Calculated properties

rock-salt SnSe, nitrogen dopant on a selenium site, 1/16 substitution by HSE (remark: doubtful: it includes the strain energy of another functional's geometry) -> substitution energy 2.43 eV
tetragonal VIr, germanium dopant on an iridium site, 1/16 substitution by MS-PBEl (remark: doubtful: it includes the strain energy of another functional's geometry) -> substitution energy 0.25 eV